Calculated properties

Within DFT (PBEsol), Zr3Ti3C2N4 (Cm) (+2% uniaxial strain along [010]) is found to have a V/N of 11.0 Å³/atom.

Within DFT (PBE), titanium orthosilicate (TiSiO4) (Cmmm) (+0.5% biaxial strain in the (010) plane) is found to have a V/N of 9.4 Å³/atom.

Within DFT (PBEsol), Nb3Mo3Al2 (R32) (-2% biaxial strain in the (0001) plane) is found to have a V/N of 15.6 Å³/atom.

TiZr2TaSi4 (Pmm2) (+1.6% uniaxial strain along [010]) was studied in DFT (PBE), where its V/N equals 16.7 Å³/atom.